compound, space group, case, theory, rise of the phonon-limited resistivity with temperature at 300 K [% per K]
Sc3Sb2S, P-3m1, -, "Ziman's formula (on r²SCAN's electron-phonon coupling, with PBEsol's spin-orbit correction)", 0.370
Zr5GeSb3, P63/mcm, -, "Ziman's formula (on r²SCAN's electron-phonon coupling, with PBEsol's spin-orbit correction)", 0.361
Nb3HfC4, Pm-3m, -, "Ziman's formula (on r²SCAN's electron-phonon coupling, with PBEsol's spin-orbit correction)", 0.402
beta-ditantalum nitride, -, -, "Ziman's formula (on r²SCAN's electron-phonon coupling, with PBEsol's spin-orbit correction)", 0.371
AlHf4P, P4/mcc, spin-orbit: if heavy, "Ziman's formula (on r²SCAN's electron-phonon coupling, with PBEsol's spin-orbit correction)", 0.366
La4SnSe3, I4/mmm, -, "Ziman's formula (on r²SCAN's electron-phonon coupling, with PBEsol's spin-orbit correction)", 0.349
Al4ZnNi2Hf, I4/mmm, -, "Ziman's formula (on r²SCAN's electron-phonon coupling, with PBEsol's spin-orbit correction)", 0.381
Cu3BiS4, Pmn21, -, "Ziman's formula (on r²SCAN's electron-phonon coupling, with PBEsol's spin-orbit correction)", 0.355
BiTlK, C2/m, -, "Ziman's formula (on r²SCAN's electron-phonon coupling, with PBEsol's spin-orbit correction)", 0.337
HfZr7, Immm, -, "Ziman's formula (on r²SCAN's electron-phonon coupling, with PBEsol's spin-orbit correction)", 0.350
ordered Ta0.5Nb0.5C, R-3m, spin-orbit: if heavy, "Ziman's formula (on r²SCAN's electron-phonon coupling, with PBEsol's spin-orbit correction)", 0.398
Hf3ScN4, Pm-3m, -, "Ziman's formula (on r²SCAN's electron-phonon coupling, with PBEsol's spin-orbit correction)", 0.430
Zr2HfN, Cmc21, -, "Ziman's formula (on r²SCAN's electron-phonon coupling, with PBEsol's spin-orbit correction)", 0.386
SnSc3B, Pm-3m, -, "Ziman's formula (on r²SCAN's electron-phonon coupling, with PBEsol's spin-orbit correction)", 0.422
LaIr2B2, Fddd, spin-orbit: if heavy, "Ziman's formula (on r²SCAN's electron-phonon coupling, with PBEsol's spin-orbit correction)", 0.378
Ta2Ga3Al3, P-4m2, -, "Ziman's formula (on r²SCAN's electron-phonon coupling, with PBEsol's spin-orbit correction)", 0.383
Pb3La7O2, Cmmm, -, "Ziman's formula (on r²SCAN's electron-phonon coupling, with PBEsol's spin-orbit correction)", 0.353
La5SiTe4, I4/m, -, "Ziman's formula (on r²SCAN's electron-phonon coupling, with PBEsol's spin-orbit correction)", 0.349
SnSc3N, Pm-3m, -, "Ziman's formula (on r²SCAN's electron-phonon coupling, with PBEsol's spin-orbit correction)", 0.395
Pt4La3Ca3, Amm2, -, "Ziman's formula (on r²SCAN's electron-phonon coupling, with PBEsol's spin-orbit correction)", 0.342
SnV2C MAX phase, -, -, "Ziman's formula (on r²SCAN's electron-phonon coupling, with PBEsol's spin-orbit correction)", 0.407
Zr5SiSb3, P63/mcm, -, "Ziman's formula (on r²SCAN's electron-phonon coupling, with PBEsol's spin-orbit correction)", 0.367
Sc3Hf2Pb3, P63/mcm, -, "Ziman's formula (on r²SCAN's electron-phonon coupling, with PBEsol's spin-orbit correction)", 0.352
Pt7LuSr2P3, I-4m2, -, "Ziman's formula (on r²SCAN's electron-phonon coupling, with PBEsol's spin-orbit correction)", 0.365
Al3Hf2, Fdd2, -, "Ziman's formula (on r²SCAN's electron-phonon coupling, with PBEsol's spin-orbit correction)", 0.370